DFT results

| Crystal | Space group | Case | Theory | Remark | Result |
|---|---|---|---|---|---|
| saddle point for the gas-phase TaF5 + Si2H6 → Ta(SiH3)F4 + SiH3F silylation reaction | - | on the singlet potential energy surface | ωB97X-D3(BJ) | - | imaginary frequency magnitude 254 cm-1; length of the additional Ta-H bond between the two reactants 2.14 Å; Mayer bond order of the extra tantalum–hydrogen bond connecting the two reactant fragments 0.24; length of the additional Ta-Si bond between the two reactants 3.18 Å; Mayer bond order of the extra tantalum–silicon bond connecting the two reactant fragments 0.14; Hirshfeld charge of the first reactant fragment -0.16 e |
| gas-phase ion-pair formation e⁻ + SiMe2(OEt) → SiMe2⁻ + OEt⁺ (rearranged) + e⁻ | - | - | CCSD(T)//ωB97X-D3(BJ) | not checked against measurements | thermochemical reaction threshold ΔE(0 K) 9.64 eV |
| TaC (tantalum(IV) carbide) | Fm-3m | fluorine trapped by the carbon vacancy, F coordination: 6 Ta + 12 C, incl. E_f of the C vacancy, μ_F from F2(g), μ_C from elemental C | r2SCAN+rVV10 on rescaled r2SCAN geometries | not checked against measurements | solution energy E_sol excluding zero-point energy -1.70 eV; ZPE-corrected solution energy (ZPE from r2SCAN) -1.70 eV |
| tetragonal BaTiO3 | P4mm | interstitial Cu | r2SCAN with HSE06 band edges | the perfect host is probably unstable at 0 K; a lower state may be missing; less sure for a partly filled d or f shell; the host's gap is unsure | (+3/+2) triple donor level above the valence band 1.25 eV; (+3/+2) triple donor level below the conduction band 2.05 eV; (+2/+1) double donor level above the valence band 2.63 eV; (+2/+1) double donor level below the conduction band 0.68 eV |
| amorphous In-Zn oxide (In:Zn = 1:5) | - | Zn atom (bonded to 4 O; 3.52 Å from the defect) at an O vacancy holding one H (charge +1; as H on metal; the missing O was bonded to 4 Zn; nearest metals Zn at 1.8 Å, Zn at 1.8 Å, Zn at 2.4 Å, Zn at 2.9 Å and Zn at 3.1 Å) | DFT (r2SCAN) | such values missed their lab check; a learned potential made the glass | C_Q(⁶⁷Zn) -13.8 MHz; quadrupolar asymmetry parameter η_Q 0.39 |
| the reaction MoO(NH3)(OH)* → MoO2(NH3)* + H* on β-Mo2N(001) | - | - | non-spin-polarized r2SCAN+rVV10//rev-vdW-DF2 in VASP | the same calculation in rev-vdW-DF2 missed its lab check; these minima needn't be the lowest | forward barrier height from the neighbouring reactant-side minimum to the transition state 0.852 eV; barrier of the reverse reaction from the nearest minimum on the product side of the transition state 1.420 eV |
| removal of one chlorine atom from an isolated ICl3 molecule to leave ICl2 | - | - | r2SCAN-D4//ωB97X-D3(BJ) | not checked against measurements | bond dissociation energy (BDE) at 0 K 1.60 eV |
| indium gallium oxide (amorphous, 2 In per 1 Ga) | - | O atom (bonded to 4 In; 3.03 Å from the defect) at an O vacancy holding one H (charge +1; as H on metal; the missing O was bonded to 2 In and 1 Ga; nearest metals Ga at 1.9 Å, In at 2.0 Å, In at 2.1 Å, Ga at 3.4 Å and In at 3.6 Å) | DFT (r2SCAN) | not checked against measurements; a learned potential made the glass; without the cell's charged background, about 0.2 eV higher per unit of positive charge; with the core hole its sign may differ | O 1s binding energy shift without final-state effects, relative to the O average in the defect-free film -0.22 eV; defect-induced initial-state shift in the O 1s binding energy of the same atom 0.00 eV |
| Ga4Ti2Zr | I4/mmm | at the r2SCAN equilibrium geometry | r2SCAN with spin–orbit coupling | - | average Fermi velocity 4.24 ×10⁵ m/s |
| CH3N(CH3)CH2C(CH3)O(ads) → CH3N(CH3)CH2C(CH2)O(ads) + H(ads) on Ni-terminated δ-Ni2Si(100) (axes b < a < c) | - | - | r2SCAN+rVV10//rev-vdW-DF2 | the same calculation in rev-vdW-DF2 missed its lab check | activation energy from the adsorbed reactant 0.36 eV; apparent activation energy relative to the gas-phase reactant -1.99 eV |
| corundum (aluminum(III) oxide) | - | carbon replacing oxygen, minimum-energy configuration at every charge state | DD-r2SCAN | not checked against measurements | defect relaxation volume for q = 0 5.4 Å^3 |
| dissociation of adsorbed HfNCl into adsorbed HfN and Cl on Hf/N-terminated HfN(100) | - | - | rev-vdW-DF2 | this method missed its lab check; the program warned about an electronic state | activation energy from the adsorbed reactant 0.65 eV |
| elementary step H2* + Cl* → HCl* + H* on tetragonal WSi2(112) with Si termination | - | - | r2SCAN+rVV10//rev-vdW-DF2 | not checked against measurements | ΔE of reaction with adsorbates at infinite separation 0.74 eV |
| amorphous Si3N4 with 4.3 NH2 and 4.3 NH per 100 Å² of surface | - | diethyl disulfide adsorbed, 1.16 nm² supercell | HSE06-D3(BJ)//r2SCAN+rVV10 | not checked against measurements; one patch of a glass that a learned potential made; the slab has a lower form | energy change on adsorption of the intact molecule (negative if bound) -0.89 eV |
| amorphous InGaZnO4 (cooled at 270 K/ps) | - | 13 O atoms (those within 4 Å of the defect) at an O vacancy (charge +2; the missing O was bonded to 1 Ga and 2 Zn; nearest metals Ga at 2.0 Å, Ga at 3.0 Å, Zn at 3.0 Å, Zn at 3.0 Å and Ga at 3.1 Å) | DFT (r2SCAN) | not checked against measurements; a learned potential made the glass; includes a lasting rearrangement of the glass; without the cell's charged background, about 0.2 eV higher per unit of positive charge | initial-state ⟨E_B(defect) − E_B(no defect)⟩ for the O 1s level of the same atoms 0.20 eV |
| hydrogen-passivated Si0.5Ge0.5(100)-2×1 surface (one H on each dimer atom) | - | C atom (in C2H2F3O2; bonded to H, 2 O and C) of reacted CF3COOH (turned into C2H2F3O2 (with H from the slab, on Si)), coverage = 0.82/nm2 | r2SCAN+rVV10 | one random arrangement of the alloy; other products may be lower | C-H bond distance 1.10 Å; C-O bond distance 1.39 Å; C-C bond distance 1.53 Å; height z (z = 0 at the top heavy atom of the adsorbate-free surface) 1.8 Å |
| the reaction Ru(PF2)2(PF3)* → Ru(PF2)2* + PF3* on Ru(0001) | - | - | RPBE//rev-vdW-DF2 | a ligand is bound by another atom than usual | activation energy from the adsorbed reactant 0.44 eV |
| free pair of neutral molybdenum and antimony atoms | - | ΔE = E_pair − ΣE_atom, lowest electronic state identified | scalar-relativistic LDA | not checked against measurements | two-body interaction energy at 0.35 Å separation 8379.5 eV; two-body interaction energy at 0.4 Å separation 5745.2 eV; two-body interaction energy at 0.45 Å separation 4117.2 eV; two-body interaction energy at 0.5 Å separation 3057.8 eV; two-body interaction energy at 0.6 Å separation 1755.8 eV; two-body interaction energy at 0.7 Å separation 1016.0 eV |
| gaseous Cu(O2CH) | - | name: (formato)copper | ωB97X-D3(BJ) | - | Cu(center)–O(ligand) distance 2.084 Å; angle between two Cu–O bonds 64 degrees |
| the gas-phase dissociative electron attachment e⁻ + Se(CF3)Cl → SeCl⁻ + CF3 | - | - | ωB97M-V//ωB97X-D3(BJ) | not checked against measurements | thermochemical reaction threshold ΔE(0 K) 0.15 eV |
| P substituting for one Ni atom at a depth of 0.5 Å in Ni/Si-terminated NiSi(111) | - | shortest axis b, longest axis c, phosphorus relaxes out of the lattice site | BEEF-vdW on rescaled rev-vdW-DF2 geometries | the same calculation in rev-vdW-DF2 missed its lab check on pure metals | substitution energy of P for Ni (P referenced to gas-phase PH3 minus 3/2 H2, Ni to ferromagnetic bulk Ni) 0.47 eV; seg. energy (ref. like site at depth 4.0 Å, negative favors this site) -1.91 eV |
| reaction Mo(CH2CHCHCH2)3(g) + 16/3 O3(g) → Mo(s) + CH2CHCHCH2(g) + 8 CO2(g) + 6 H2(g) | - | - | RPBE//rev-vdW-DF2 | this method missed its lab check, putting depositions too far uphill | reaction energy without zero-point or thermal corrections -40.33 eV; Δ_rG at 200 °C, p_i = 1 bar for every gas -46.67 eV; Δ_rG at 300 °C, p_i = 1 bar for every gas -47.82 eV; Δ_rG at 400 °C, p_i = 1 bar for every gas -48.97 eV |
| BH3/Rh(111) adsorption system | - | - | detailed balance with unit sticking on optB88-vdW//rev-vdW-DF2 | the same calculation in rev-vdW-DF2 missed its lab check on binding energies | log10 k_des (s⁻¹) at 200 °C -9.5; log10 k_des (s⁻¹) at 300 °C -4.9; log10 k_des (s⁻¹) at 400 °C -1.8 |
| an adatom of Cl on free-standing monolayer 2H-MoTe2 | - | - | r2SCAN+rVV10 | not checked against measurements | binding energy of the free neutral atom to the sheet (positive if bound) 1.40 eV |
| CuAl2 (copper dialuminide) | I4/mcm | zinc diffusion via vacancies, on the Al sublattice, in a pair with one Al vacancy | optB86b-vdW on r2SCAN geometries | not checked against measurements | impurity–vacancy binding energy (positive if attractive) 0.16 eV |
| W(110) with 3.5 O/nm² on the terrace | - | etch step *WO + *O → WO2(g) (the W is an adatom, and takes O from the terrace), 1.13 nm² surface cell | transition-state theory on rev-vdW-DF2//r2SCAN+rVV10 | not checked against measurements; the products lie above the transition state | log10 of the first-order rate constant k (s⁻¹) for crossing the barrier at 25 °C 4.5; log10 of the first-order rate constant k (s⁻¹) for crossing the barrier at 250 °C 8.2; log10 of the first-order rate constant k (s⁻¹) for crossing the barrier at 600 °C 10.1 |
| bare monoclinic ZrO2(-111) | - | ordered monolayer of the phosphonic acid C8H19O3P (R-PO(OH)2 → RPO3H* + H*, R = octyl, H* on a surface anion) | r2SCAN+rVV10 on rev-vdW-DF2 geometries | this kind of calculation missed its lab check; at one density or more, a proton has passed between the heads, so the equation gives their average form; at one density or more, protons moved, so the layer isn't quite the equation's product | optimal packing density in terms of energy per molecule, comparing 2.25 and 4.51 2.25 molecules/nm² |
| Zn at the Σ5 (001) twist grain boundary in fcc Cu | - | area per solute atom of 0.64 nm² | RPBE | the same calculation in r2SCAN missed its lab check | segregation energy at the most stable site, relative to a substitutional site in bulk Cu (negative = favorable segregation) -0.11 eV |
| amorphous SiO2 with 4.1 OH/nm² | - | reaction O-H* + Ru(EtCp)2 → O-Ru(EtCp)* + EtCpH (Ru(EtCp)2 = bis(ethylcyclopentadienyl)ruthenium) at a full inhibitor layer of bis(dimethylamino)dimethylsilane (bound by SiMe2(NMe2)2 + H* → SiC4H12N* + C2H7N; 2.1 per nm²), supercell area 1.45 nm², p_gas = 10 Pa | transition-state theory on r2SCAN+rVV10 | not checked against measurements; one patch of a glass that a learned potential made; the slab has a lower form; with estimated vibrations | log10 of the net rate per site in s⁻¹ at 150 °C, for this reaction in the absence of competing ones -31.3; log10 of the net rate per site in s⁻¹ at 250 °C, for this reaction in the absence of competing ones -25.9; log10 of the net rate per site in s⁻¹ at 350 °C, for this reaction in the absence of competing ones -22.3 |
| indium zinc oxide (amorphous, 1 In per 3 Zn) | - | O atom (bonded to 1 In and 3 Zn; 3.40 Å from the defect) at interstitial H (charge -1; as H on metal; nearest metals Zn at 1.6 Å, Zn at 1.8 Å, Zn at 1.8 Å, Zn at 2.5 Å and Zn at 3.3 Å) | LAK on r2SCAN geometries | such values missed their lab check; a learned potential made the glass; usually not the lowest form at this charge | ¹⁷O QCC (C_Q) 2.59 MHz |
| regular Si-O bond near the interface of Si4O5N2 on Si(001) | - | 0.7 Å into the Si from interface 1, total charge 0, reaction: Si-O + HF → Si-F + H-O | HISS | one path at one site in one model; not checked against measurements | E_IS − E(site⁰) − E(HF, gas) 0.45 eV; ΔE_TS vs. neutral site + HF(g) 0.89 eV; energy of the final state with respect to the neutral site plus free HF -0.78 eV |
| aqueous cleavage of the Si-N bond of Si(NH2)2F-NHSiH3 (a cluster model of silicon nitride) by water (helped by NH4⁺) | - | associative pathway, 3 additional explicit waters, etchant concentration 1 mol/L | ωB97M-V/SMD//B3LYP-D4 | this method missed its lab check | G_rel of the 3rd intermediate (adduct, T = 25 °C, zero at isolated reactants) -21.1 kJ/mol; ΔG‡ of TS4 (H transfer) measured from the separated reactants at 25 °C -9.5 kJ/mol; Gibbs free energy change from the separated reactants to the fourth intermediate (an adduct) at 25 °C -22.1 kJ/mol; Gibbs energy of the fifth transition state relative to the separated reactants (Si-O forms and H transfer, 25 °C) 3.3 kJ/mol; Gibbs free energy at 25 °C of adduct intermediate Int5 referenced to the infinitely separated reactants -36.0 kJ/mol; Gibbs energy of the sixth transition state relative to the separated reactants (2 H transfers, 25 °C) -10.7 kJ/mol |